According to optB88-vdW//rev-vdW-DF2, adsorbed Ru(CH₃C(CH₂)C(CH₂)CH₂) on Ru(101̄5) (remark: the same calculation in rev-vdW-DF2 missed its lab check) has a formation energy relative to Ru(s), CH₄(g) and H₂(g) of 3.31 eV.